## 4H-carborundum (space group P6₃mc), arsenic–titanium complex (As_{Si}–Ti_{Si}), minimum-energy configuration at every charge state
r²SCAN results
remark: the pair may not be bound; not checked against measurements
transition level above valence band (+1/0): 2.19 eV
pressure coefficient of the transition level's height above the valence band (+1/0): 10 meV/GPa
pressure coefficient of the transition level's depth below the conduction band (+1/0): -8 meV/GPa

## quartz-type germanium oxide, fluorine–vacancy complex (F_{O}–V_{O}), minimum-energy configuration at every charge state
HSE06 results
remark: its two charges lie on unlike sites or axes; not checked against measurements
transition level above valence band (+1/-1): 4.18 eV
pressure coefficient of the transition level's height above the valence band (+1/-1): -18 meV/GPa
pressure coefficient of the transition level's depth below the conduction band (+1/-1): 74 meV/GPa

## α-aluminium oxide, cobalt atom occupying an aluminum lattice site, spin-polarized, total moment 3 μB at charge state -1 and 2 μB at charge state -2
HISS results
remark: this method missed its lab check
transition level above valence band (-1/-2): 7.39 eV
transition level below conduction band (-1/-2): 2.05 eV

## gallium(III) nitride (GaN), aluminum–lithium complex (Al_{Ga}–Li_{Ga}), spin-polarized, total moment 1 μB at charge state -1 and 0 μB at charge state -2
HISS results
remark: this method missed its lab check
transition level above valence band (-1/-2): 1.59 eV
transition level below conduction band (-1/-2): 2.47 eV